C18H14O2S2 in #2, at 4 GPa
functional: rVV10
remark: doubtful
orientationally averaged effective hole mass (harmonic average): 1.254 m0

CrZn3 in #139
functional: PET-OMat-S (machine-learned potential)
bulk modulus: 71 GPa